First-principles data

Mg₂InTaO₆ (R3)
functional: DFT (r2SCAN)
remark: signs depend on the cell's orientation
r33 (electronic contribution): 1.32 pm/V
r51 (electronic contribution): 0.12 pm/V
r22 (electronic contribution): -0.37 pm/V
r13 (electronic contribution): 0.12 pm/V
r11 (electronic contribution): -0.18 pm/V
r41 (electronic contribution): 0.00 pm/V

GaSiTe (R-3m)
functional: r²SCAN+SOC
remark: The undoped crystal's own electrons and holes change the coefficient by 10 μV/K or more up to 10¹⁸ per cm³ at 900 K, and the second set's often at heavier doping and lower temperature too. Those values hang on the gap, and on giving electrons and holes the same relaxation time. r2SCAN usually makes a gap too narrow. HSE06 gives these bands a gap of 1.08 eV
equilibrium electron-hole pair density of the undoped crystal at 600 K: 2.6e+16 cm^-3
equilibrium electron-hole pair density of the undoped crystal at 900 K: 6e+17 cm^-3

LaV(PO₄)₂ (C2)
functional: r²SCAN+U
dω_max/dP: 3.3 cm-1/GPa
Grueneisen coefficient of the highest-lying vibrational mode: 0.24
minimum mode Grüneisen parameter for frequencies at or above 50 cm-1: 0.12
K_0: 86 GPa

Ag₂MgSiSe₃S (Cm)
functional: DFT (r2SCAN)
Raman shift of the strongest line: 262 cm-1
integrated intensity of the strongest Raman line as a percentage of the total: 31
Raman efficiency (strongest line): 970 ×10⁻⁹ per cm per sr
summed Raman efficiency ΣS_i (all peaks): 3200 ×10⁻⁹ per cm per sr
average ion-clamped dielectric constant: 5.98

InCrWO₆ (P3̄1c)
functional: r²SCAN+U
remark: without LO-TO splitting
highest phonon wavenumber at q = 0 (without LO–TO splitting): 813 cm-1

MgCdZn2Se4 (I-42m)
functional: r²SCAN+rVV10
phonon cut-off frequency ν_max: 329 cm-1
frequency of the highest longitudinal optical (LO) mode at the Γ point: 329 cm-1
arithmetic mean of the phonon frequencies: 157 cm-1
equivalent Debye temperature for the first phonon frequency moment: 301 K
largest frequency gap in the phonon band structure: 56 cm-1
zero-point energy: 29.2 meV per atom

Ba2SrIn2As4 (C2/m)
functional: r²SCAN+SOC
remark: The undoped crystal's own electrons and holes change the coefficient by 10 μV/K or more up to 10¹⁸ per cm³ at 600 K and up to 10¹⁹ at 900 K, and the second set's often at heavier doping and lower temperature too. Those values, of which some even have their sign reversed, hang on the gap, and on giving electrons and holes the same relaxation time. r2SCAN usually makes a gap too narrow. HSE06 gives these bands a gap of 0.73 eV
S_undoped(300 K) with DOS scattering: -656 uV/K
S_undoped(600 K) with DOS scattering: -300 uV/K
S_undoped(900 K) with DOS scattering: -213 uV/K

BiMg₂AlO₆ (R3), conduction electrons
functional: HSE06+SOC
absolute Seebeck coefficient S(T = 900 K) at doping level N = 1e+18 cm⁻³: -538 uV/K
absolute Seebeck coefficient S(T = 900 K) at doping level N = 1e+19 cm⁻³: -342 uV/K
absolute Seebeck coefficient S(T = 900 K) at doping level N = 1e+20 cm⁻³: -161 uV/K